First-principles data

RbC2N2I3 (Pmmn, no. 59) / r2SCAN+rVV10 / hole effective mass along the c axis: 0.98 mₑ / hole effective mass along the b axis: 31 mₑ